Calculated properties

A Zn atom (neighbours O at 1.91, 1.95 and 2.00 Å; H at 1.69 Å; nearest metal Zn at 3.02 Å; 1.69 Å from the defect) at an O vacancy holding one H (charge -1; as H on metal; the missing O was bonded to 2 In and 2 Zn; nearest metals Zn at 1.7 Å, Zn at 1.9 Å, In at 2.7 Å, In at 2.7 Å and Ga at 3.2 Å) in amorphous InGaZnO4 quenched at 270 K/ps was studied in LAK ΔSCF on r²SCAN geometries (remark: not checked against measurements; a learned potential made the glass; metals trap two of the electrons, and in HSE06 such forms are almost never as stable as charge +1; includes a lasting rearrangement of the glass; without the cell's charged background, about 0.2 eV higher per unit of positive charge), where its core-level Zn 2p binding-energy shift (relative to its element's mean in the defect-free film) equals 0.03 eV.